First-principles data

formula & space group & system & functional & mean electron mass [electron masses] \\
\hline
CdNa$_4$As$_2$ & R$\bar{3}$m & +2.4% equibiaxial strain in (0001) & r2SCAN & 0.18 \\
CdAu$_2$SiS$_2$Se$_2$ & C2 & - & HSE06 & 0.22 \\